Simulation summary

When TmTl2KF6 (No. 14) is calculated with r2SCAN meta-GGA, the distance to the next valence band is 0.00 eV.
We ran r²SCAN+rVV10 on C$_{24}$H$_{34}$Cl$_{4}$N$_{2}$O$_{4}$Ti (P-1, no. 2) and found that its distance to the next valence band is 0.06 eV.
When LaMoO$_{4}$F (C2/m, no. 12) is calculated with r2SCAN meta-GGA, the distance to the next valence band is 0.11 eV.
We ran r²SCAN+rVV10 on C11H12O5 (Cc) and found that its distance to the next valence band is 0.00 eV.
We ran r²SCAN+rVV10 on CsGeI$_{2}$Br (Cm, no. 8) and found that its distance to the next valence band is 1.33 eV.
We ran r2SCAN meta-GGA on Rb$_{2}$PbCdF$_{6}$ (Fm-3m, no. 225) and found that its distance to the next valence band is 1.77 eV.
We ran r2SCAN meta-GGA on CsNpO$_{4}$ (P4/mmm, no. 123) and found that its distance to the next valence band is 0.22 eV.
When Cs$_{2}$HgPb (Cmcm, no. 63) is calculated with r2SCAN meta-GGA, the distance to the next valence band is 0.42 eV.
We ran r²SCAN+rVV10 on Na3SbSe3 (P213) and found that its distance to the next valence band is 0.00 eV.
When RbLiPbF$_{6}$ (P-31c, no. 163) is calculated with r2SCAN meta-GGA, the distance to the next valence band is 0.00 eV.
We ran r2SCAN meta-GGA on Cu$_{2}$HgSiS$_{4}$ (Pmn2$_{1}$, no. 31) and found that its distance to the next valence band is 0.02 eV.
We ran r²SCAN+rVV10 on Ca$_{2}$MgSb$_{2}$ (Cmc2$_{1}$, no. 36) and found that its distance to the next valence band is 0.10 eV.
When C$_{16}$H$_{8}$F$_{6}$ (C2/c, no. 15) is calculated with r²SCAN+rVV10, the distance to the next valence band is 0.00 eV.
When Sr2GaTaO6 (I4/m) is calculated with r2SCAN meta-GGA, the distance to the next valence band is 0.00 eV.
When SnCl$_{2}$F$_{2}$ (P-1, no. 2) is calculated with r²SCAN+rVV10, the distance to the next valence band is 0.01 eV.
When C$_{8}$H$_{12}$O$_{6}$P$_{2}$ (P2$_{1}$/c, no. 14) is calculated with r²SCAN+rVV10, the distance to the next valence band is 0.00 eV.
When Bi$_{2}$Se$_{2}$S (R3m, no. 160) is calculated with r²SCAN+rVV10, the distance to the next valence band is 0.47 eV.
We ran r²SCAN+rVV10 on Rb$_{2}$Ge$_{3}$P$_{3}$ (C2/m, no. 12) and found that its distance to the next valence band is 0.05 eV.
We ran r²SCAN+rVV10 on Tl2HCl3 (P-1) and found that its distance to the next valence band is 0.02 eV.
When Cs$_{3}$Rb$_{2}$AtO$_{6}$ (C2/m, no. 12) is calculated with r2SCAN meta-GGA, the distance to the next valence band is 0.00 eV.
We ran r²SCAN+rVV10 on BaSr$_{2}$Sb$_{2}$ (P-3m1, no. 164) and found that its distance to the next valence band is 0.36 eV.
When Y$_{2}$SnAt$_{2}$ (R-3m, no. 166) is calculated with r²SCAN+rVV10, the distance to the next valence band is 0.00 eV.
When Li2ZrCl6 (R-3) is calculated with r²SCAN+rVV10, the distance to the next valence band is 0.09 eV.
We ran r2SCAN meta-GGA on ZnSiP (C2/m, no. 12) and found that its distance to the next valence band is 0.14 eV.